Computed values

borophosphosilicate glass with three B and two P to 14 Si (modelled as Si28B6P4O75), reaction Si-O + HCl → Si-Cl + H-O of one molecule with one Si-O bond, at one 1.61 Å bond picked as typical, with the attacked Si bonded to 4 O, and the leaving O to 2 Si at an angle of 150° to the bond
functional: transition-state theory on r2SCAN+rVV10
remark: not checked against measurements; the glass is a bond-switching model; no tunnelling or back reaction
pre-exponential factor including the ZPE term at 900 °C (log10 of the value in s⁻¹): 11.2